crystal; space group; functional; remark; result; experiment
GeSi; Fm-3m; LDA; -; calculated band gap 0.00 eV; Si0.5Ge0.5 (alloy, amorphous): optical gap 1.43 eV (film, hydrogenated a-Si,Ge:H, about 50 at.% Ge, magnetron sputtered, Tauc plot)
ZnPbSSe; R3m; MACE-MPA-0 (machine-learned potential); without LO-TO splitting; highest zone-center phonon frequency 257 cm⁻¹; -